Calculated properties

Crystal & Space group & Functional & Result \\
\hline
Li(NH3)Cl & Cmc21 & r²SCAN+rVV10 & exfoliation energy 23.5 meV Å⁻²; exfoliation energy per atom 41 meV atom⁻¹; monolayer ionization potential 5.87 eV; electron affinity (EA) of a single layer 0.70 eV; vertical distance between the top and bottom atoms of a layer 6.01 Å \\
hexagonal ordered Ba0.5Sr0.5Cu & P63mc, hexagonal & r²SCAN+rVV10 & exfoliation energy 43.2 meV Å⁻²; exfoliation energy per atom 176 meV atom⁻¹; monolayer DOS at EF 0.71 per eV per atom; electrostatic potential step across the monolayer 0.14 eV; vertical distance between the top and bottom atoms of a layer 4.05 Å \\
rhombohedral indium hafnium iodide (In2HfI6) & R-3, rhombohedral & r²SCAN+rVV10 & exfoliation energy 12.7 meV Å⁻²; exfoliation energy per atom 79 meV atom⁻¹; monolayer ionization potential 5.79 eV \\
monoclinic Co2ClF3 & C2/m, monoclinic & r²SCAN+U+rVV10 & exfoliation energy 10.9 meV Å⁻²; exfoliation energy per atom 33 meV atom⁻¹; exfoliation energy relative to a lower-energy bulk stacking 12.2 meV Å⁻²; monolayer ionization potential 7.49 eV \\
triclinic ScPSe2S2 & P-1, triclinic & r²SCAN+rVV10 & exfoliation energy 14.6 meV Å⁻²; exfoliation energy per atom 51 meV atom⁻¹; monolayer ionization potential 6.35 eV; electron affinity (EA) of a single layer 4.55 eV \\
Cu2TcCl6 & R-3 & r²SCAN+rVV10 & exfoliation energy 18.4 meV Å⁻²; exfoliation energy per atom 68 meV atom⁻¹; monolayer ionization potential 6.16 eV; electron affinity (EA) of a single layer 5.31 eV \\
triclinic SrIn(BF4)F2 & P1, triclinic & r²SCAN+rVV10 & exfoliation energy 11.3 meV Å⁻²; exfoliation energy per atom 27 meV atom⁻¹; rigid-layer exfoliation energy 16.3 meV Å⁻²; electrostatic potential step across the monolayer 1.02 eV \\
monoclinic GdI2Br & C2/m, monoclinic & r²SCAN+rVV10 & exfoliation energy 9.7 meV Å⁻²; exfoliation energy per atom 58 meV atom⁻¹; exfoliation energy relative to a lower-energy bulk stacking 10.3 meV Å⁻²; monolayer ionization potential 6.99 eV \\
monoclinic PbInS2Br & P21/m, monoclinic & r²SCAN+rVV10 & exfoliation energy 21.1 meV Å⁻²; exfoliation energy per atom 94 meV atom⁻¹; monolayer ionization potential 6.33 eV \\
monoclinic ordered Sn0.5Ge0.5S2 & C2/m, monoclinic & r²SCAN+rVV10 & exfoliation energy 16.8 meV Å⁻²; exfoliation energy per atom 61 meV atom⁻¹; monolayer ionization potential 6.83 eV \\
monoclinic calcium europium iodide (CaEuI4) & P2/m, monoclinic & r²SCAN+rVV10 & exfoliation energy 10.1 meV Å⁻²; exfoliation energy per atom 61 meV atom⁻¹; monolayer ionization potential 4.23 eV; electron affinity (EA) of a single layer 2.98 eV \\
trigonal ZrS2 (zirconium disulphide) & P-3m1, trigonal & r²SCAN+rVV10 & exfoliation energy 17.8 meV Å⁻²; exfoliation energy per atom 69 meV atom⁻¹; monolayer ionization potential 6.79 eV; electron affinity (EA) of a single layer 5.27 eV \\
GaCrSe3 & P21/m & r²SCAN+rVV10 & exfoliation energy 15.9 meV Å⁻²; exfoliation energy per atom 37 meV atom⁻¹; exfoliation energy relative to a lower-energy bulk stacking 17.4 meV Å⁻²; monolayer ionization potential 5.80 eV; electron affinity (EA) of a single layer 4.76 eV \\
triclinic AuSbS2 & P-1, triclinic & r²SCAN+rVV10 & exfoliation energy 20.2 meV Å⁻²; exfoliation energy per atom 120 meV atom⁻¹; monolayer ionization potential 5.34 eV; electron affinity (EA) of a single layer 3.11 eV \\
orthorhombic tantalum tungsten sulfide (TaWS4) & Cmm2, orthorhombic & r²SCAN+rVV10 & exfoliation energy 22.6 meV Å⁻²; exfoliation energy per atom 69 meV atom⁻¹; exfoliation energy relative to a lower-energy bulk stacking 24.4 meV Å⁻²; monolayer DOS at EF 0.34 per eV per atom; monolayer WF 6.02 eV \\
Sr6IrAu & C2/m & r²SCAN+rVV10 & exfoliation energy 40.2 meV Å⁻²; exfoliation energy per atom 268 meV atom⁻¹; monolayer DOS at EF 0.48 per eV per atom; monolayer WF 2.33 eV; vertical distance between the top and bottom atoms of a layer 3.95 Å \\
rhombohedral LaCuPI & R-3m, rhombohedral & r²SCAN+rVV10 & exfoliation energy 15.0 meV Å⁻²; exfoliation energy per atom 28 meV atom⁻¹; exfoliation energy relative to a lower-energy bulk stacking 15.3 meV Å⁻² \\
monoclinic MnPS4 & C2/m, monoclinic & r²SCAN+rVV10 & exfoliation energy 19.8 meV Å⁻²; exfoliation energy per atom 63 meV atom⁻¹; monolayer DOS at EF 0.13 per eV per atom; VB–CB overlap (monolayer) 0.23 eV; monolayer WF 5.22 eV \\
trigonal MgGa2H2F6 & P-3m1, trigonal & r²SCAN+rVV10 & exfoliation energy 10.5 meV Å⁻²; exfoliation energy per atom 26 meV atom⁻¹; monolayer ionization potential 8.50 eV; electron affinity (EA) of a single layer 1.26 eV; vertical distance between the top and bottom atoms of a layer 6.97 Å \\
monoclinic lithium scandium iodide (LiScI4) & C2/m, monoclinic & r²SCAN+rVV10 & exfoliation energy 12.2 meV Å⁻²; exfoliation energy per atom 61 meV atom⁻¹; exfoliation energy relative to a lower-energy bulk stacking 12.8 meV Å⁻² \\
monoclinic CdSe6Br2 & C2/m, monoclinic & r²SCAN+rVV10 & exfoliation energy 19.9 meV Å⁻²; exfoliation energy per atom 83 meV atom⁻¹; monolayer ionization potential 5.76 eV; electron affinity (EA) of a single layer 4.22 eV \\
monoclinic FeRe2O8 (ferrous perrhenate) & C2/m, monoclinic & r²SCAN+U+rVV10 & exfoliation energy 26.5 meV Å⁻²; exfoliation energy per atom 69 meV atom⁻¹; monolayer ionization potential 6.69 eV \\
monoclinic Bi2OS2 & C2/m, monoclinic & r²SCAN+rVV10 & exfoliation energy 27.5 meV Å⁻²; exfoliation energy per atom 119 meV atom⁻¹; monolayer ionization potential 5.49 eV \\
monoclinic cobalt manganese telluride (Co2MnTe3) & P21/m, monoclinic & r²SCAN+rVV10 & exfoliation energy 21.5 meV Å⁻²; exfoliation energy per atom 74 meV atom⁻¹; monolayer DOS at EF 0.40 per eV per atom; monolayer WF 4.72 eV; single-layer total magnetization 0.58 μB per formula unit \\